BeLi2F4 in I-42m / HSE / calculated VBM–CBM gap 10.40 eV
Mg2La3YO8 in Amm2 / DD-RSH-CAM / calculated VBM–CBM gap 5.03 eV
Sc4CoCu3 in P4/mmm, -3.6% biaxial strain in the (001) plane, other dimensions held / PBEsol+DMFT / calculated VBM–CBM gap 0.00 eV
NiLi2Mn2O6 in R3 / HSE / calculated VBM–CBM gap 3.22 eV
NbF4 in I4/mmm, +3% biaxial strain in the (001) plane / HSE06+D3(BJ) / calculated VBM–CBM gap 0.00 eV
ordered Cd0.75Hg0.25S in Amm2, +1.5% biaxial strain in the (010) plane / LDA / calculated VBM–CBM gap 0.74 eV
MgZnSeTe in Cc / HSE / calculated VBM–CBM gap 2.77 eV
BeMg2SeTe2 in Imm2, -2.4% biaxial strain in the (010) plane / r²SCAN / calculated VBM–CBM gap 1.90 eV